Q: What does DFT (r2SCAN) give for ZrMn6Si6 (P6/mmm)?
A: The magnetic moment is 0.0 μB/atom.

Task: estimate the r2SCAN+rVV10 result for ZrCoGa5 (P4/mmm).
Answer: Wulff shape elongation 1, degree of flatness of the equilibrium particle shape 1.07, weighted surface energy of the Wulff shape 1.369 J/m^2, formation energy at a particle size of 5 nm -0.256 eV/atom and Wulff shape sphericity Ψ 0.93

Task: estimate the DFT (r2SCAN) result for the (10-1) face of Hf14ZrTaO32 (P1).
Answer: surface energy γ 1.6 J/m^2

Task: estimate the DFT (r2SCAN) result for B2 AuZn (Pm-3m).
Answer: theoretical density 13.96 g/cc, decomposition energy ΔE_d (compound minus competing phases) 10 meV atom⁻¹, E_coh 2.67 eV/atom and electronic density of states at the Fermi level N(E_F) 0.23 per eV per atom

Task: estimate the r2SCAN+rVV10 result for Ca4Bi2O (I4/mmm).
Answer: formation energy -1.8 eV/atom

Q: What does DFT (r2SCAN) give for V15GeP64 (C2)?
A: The shear elastic modulus is 60 GPa and the modulus of elasticity in tension is 145 GPa.

Task: estimate the DFT (r2SCAN) result for the (170) surface of ScWB3 (Cmcm).
Answer: surface energy γ 2.8 J/m^2

Task: estimate the r2SCAN (on a learned potential's structures, which DFT didn't relax again where its forces were small, with any size correction from that potential's own relaxations) result for Sr3Pd2O5 (Immm) (ion: O, by: vacancy, directions: 1).
Answer: diffusion barrier of oxygen vacancies along the easiest route 1.45 eV